Computed values

At the DFT-r2SCAN level, the tetragonal ZrTi2C3 (110) surface (space group I4/mmm) (4.4 Å film) shows a density of electronic states g(E) within roughly 0.2 eV on either side of the Fermi level of 0.169 states/eV per atom.